First-principles data

* 1L-ZrS2/1L-PdSe2: r²SCAN+rVV10 with HSE06 band edges (remark: this method failed a lab check: barrier for holes) hole barrier from the lower sheet into the upper 0.913 eV
* tetragonal O10Si2Zn5 in P42/ncm: r²SCAN net moment 0.00 μB per atom
* Ir (100) [Fm-3m]/BaZrO3 (100) [Pm-3m] stack: r²SCAN+rVV10 (remark: this method failed a lab check: work of separation) work of separation 1.80 J/m²
* FeAl6 (111) [Cmcm]/MgI2 (0001) [P-3m1] stack: r²SCAN+rVV10 (remark: this method failed a lab check: work of separation) work of separation 0.222 J/m²
* NiAl(110) on Sr-ended SrZrO3(101) (orthorhombic perovskite structure): r²SCAN+rVV10 spacing 2.39 Å
* BaF2 (110) [Fm-3m]/Zn2SnO4 (010) [Imma] [spinel (110)] stack, lattice match 2: r²SCAN+rVV10 work of separation 1.30 J/m², shortest distance across 2.10 Å, interface dipole -1.93 eV
* Ga on ZnS (110): r²SCAN with HSE06 band edges (remark: this method failed a lab check: a barrier's change between two contacts on one III–V crystal; this method failed a lab check: a barrier's change between two nitrides or other such compounds on Si or Ge) electron barrier 1.00 eV, hole barrier 2.36 eV
* TiGe2 (111) [Fddd]/CaO (100) [Fm-3m] stack: r²SCAN+rVV10 shortest distance across 2.03 Å, interface dipole 1.78 eV
* P63/mmc MoS2(0001) on R-3m Bi2Se3(0001): r²SCAN+rVV10 work of separation 0.270 J/m², shortest distance across 3.36 Å, interface dipole 0.0138 eV
* Fm-3m NaCl(100) on P-3m1 Ba3MgNb2O9(01-11): r²SCAN+rVV10 with HSE06 band edges valence offset (film less substrate) 0.00875 eV, conduction offset (film less substrate) 2.44 eV
* TaN on In2AsP (110): r²SCAN with HSE06 band edges (remark: this method failed a lab check: a barrier's change between two contacts on one III–V crystal; this method failed a lab check: a barrier's change between two nitrides or other such compounds on Si or Ge) electron barrier -0.187 eV, hole barrier 0.938 eV
* CdZnTe2 (100) [P-4m2] [zincblende (110)]/ZnSe (110) [F-43m] stack: r²SCAN+rVV10 work of separation 0.173 J/m², shortest distance across 2.73 Å, interface dipole -0.214 eV
* R-3m Sb(0001) on P-3m1 CaI2(0001): r²SCAN+rVV10 with HSE06 band edges (remark: this method failed a lab check: a barrier's change between two metals on one substrate) electron barrier 1.79 eV, hole barrier 2.48 eV
* GaAs (110) [F-43m]/CuGaSe2 (110) [I-42d] stack: r²SCAN+rVV10 work of separation 1.36 J/m², shortest distance across 2.33 Å, interface dipole -0.120 eV
* F-43m CdSe(110) on R-3m RbTbSe2(10-14): r²SCAN+rVV10 work of separation 0.542 J/m², shortest distance across 2.71 Å, interface dipole 1.29 eV
* BaNbO3 (110) [Pm-3m]/AlWO4 (20-1) [C2/m] stack: r²SCAN+rVV10 (remark: this method failed a lab check: work of separation) work of separation 1.31 J/m²
* PtCoO2 (0001) [R-3m]/CoSi2 (111) [Fm-3m] stack: r²SCAN+rVV10 work of separation 5.64 J/m², shortest distance across 2.23 Å, contact potential -0.0224 eV
* Pm-3m RbCaF3(100) on Cmce Ba2PdF6(100): r²SCAN+rVV10 work of separation 1.13 J/m², shortest distance across 2.17 Å, interface dipole -2.19 eV
* P63/mmc BaNiO3(11-20) on Fm-3m PbS(100): r²SCAN+rVV10 with HSE06 band edges valence offset (film less substrate) -2.86 eV, conduction offset (film less substrate) -0.109 eV
* R-3m Bi2Se3(0001) on P-3m1 BaMg2Sb2(0001): r²SCAN+rVV10 with HSE06 band edges valence offset (film less substrate) -1.22 eV, conduction offset (film less substrate) -2.16 eV
* P-6m2 WC(10-10) on P21/c ZrO2(110): r²SCAN+rVV10 (remark: this method failed a lab check: work of separation) work of separation 1.34 J/m²
* hexagonal OSnTi6 in P63/m: r²SCAN mass that the first step takes up as Al 6.4 %
* Ba2SrWO6 in C2/m: r²SCAN shear modulus 38 GPa, Young's modulus 102 GPa
* YSi2 (001) [I41/amd]/SrHfO3 (010) [Pnma] stack: r²SCAN+rVV10 shortest distance across 1.79 Å, interface dipole 1.43 eV